DFT results

At the r²SCAN level, Zr4Zn2O (space group C2/m) shows a mass density of 6.92 g cm⁻³, an energy above the convex hull of competing phases of 26 meV/atom, a crystal binding energy relative to isolated atoms of 5.10 eV/atom and a total DOS at the Fermi energy of 0.87 per eV per atom.

At the r²SCAN level, YHgIn (space group P6₃mc) shows a mass density of 9.01 g cm⁻³, an energy above the convex hull of competing phases of -66 meV/atom and a total DOS at the Fermi energy of 0.14 per eV per atom.

According to r²SCAN, andalusite-type Al₂GeO₅ has a mass density of 3.79 g cm⁻³, an energy above the convex hull of competing phases of 22 meV/atom and a crystal binding energy relative to isolated atoms of 5.90 eV/atom.

At the r2SCAN+rVV10 level, Ge₈Te₇Se (space group R3m) shows a mass density of 6.02 g cm⁻³, an energy above the convex hull of competing phases of 37 meV/atom and a crystal binding energy relative to isolated atoms of 3.35 eV/atom.

At the r²SCAN level, Sc₄Pt₇Ge₆ (space group Im-3m) shows a mass density of 11.59 g cm⁻³, an energy above the convex hull of competing phases of 29 meV/atom, a crystal binding energy relative to isolated atoms of 5.59 eV/atom and a total DOS at the Fermi energy of 0.44 per eV per atom.

According to r²SCAN, antifluorite dipotassium monoxide has a mass density of 2.43 g cm⁻³, an energy above the convex hull of competing phases of -194 meV/atom and a crystal binding energy relative to isolated atoms of 2.68 eV/atom. In experiments on it, the density is 2.32 g/cm³ (CaF2 type) and the cohesive energy is 2.72 eV per atom (heats of formation).

According to r²SCAN, AuSe (space group C2/m) has a mass density of 9.14 g cm⁻³, an energy above the convex hull of competing phases of -91 meV/atom and a crystal binding energy relative to isolated atoms of 3.09 eV/atom.

At the r²SCAN level, La₆TaO₁₂ (space group R-3) shows a mass density of 6.56 g cm⁻³, an energy above the convex hull of competing phases of 50 meV/atom, a crystal binding energy relative to isolated atoms of 6.98 eV/atom and a total DOS at the Fermi energy of 0.52 per eV per atom.

According to r²SCAN, Cr₅Ga (space group Cmmm) has a mass density of 6.84 g cm⁻³, an energy above the convex hull of competing phases of 18 meV/atom, a crystal binding energy relative to isolated atoms of 3.41 eV/atom and a total DOS at the Fermi energy of 0.04 per eV per atom.

At the r²SCAN level, CaCd₂P₂ (space group P-3m1) shows a mass density of 4.84 g cm⁻³, an energy above the convex hull of competing phases of -102 meV/atom and a crystal binding energy relative to isolated atoms of 2.92 eV/atom. When it is measured, the density is 4.87 g/cm³ (CaAl2Si2 type, X-ray density, X-ray diffraction).

At the r2SCAN+rVV10 level, MnFe₂B₄ (space group Immm) shows a mass density of 6.32 g cm⁻³, an energy above the convex hull of competing phases of 31 meV/atom, a crystal binding energy relative to isolated atoms of 5.79 eV/atom and a total DOS at the Fermi energy of 0.26 per eV per atom.

According to r²SCAN, HfZrN2 (space group R-3m) has a mass density of 10.44 g cm⁻³, an energy above the convex hull of competing phases of 50 meV/atom, a crystal binding energy relative to isolated atoms of 7.33 eV/atom and a total DOS at the Fermi energy of 0.31 per eV per atom.

According to r²SCAN, Fe₅AlSi₄ (space group P4/mmm) has a mass density of 6.71 g cm⁻³, an energy above the convex hull of competing phases of 18 meV/atom, a crystal binding energy relative to isolated atoms of 4.84 eV/atom and a total DOS at the Fermi energy of 0.19 per eV per atom.

According to r²SCAN, ScTi₂Al₅ (space group I4/mmm) has a mass density of 3.44 g cm⁻³, an energy above the convex hull of competing phases of 22 meV/atom, a crystal binding energy relative to isolated atoms of 4.38 eV/atom and a total DOS at the Fermi energy of 0.54 per eV per atom.

According to r²SCAN, InGeSe (space group R-3m) has a mass density of 5.23 g cm⁻³, an energy above the convex hull of competing phases of 4 meV/atom and a crystal binding energy relative to isolated atoms of 3.38 eV/atom.

At the r²SCAN level, Co₅GaS₈ (space group F-43m) shows a mass density of 4.77 g cm⁻³, an energy above the convex hull of competing phases of 20 meV/atom and a crystal binding energy relative to isolated atoms of 4.15 eV/atom.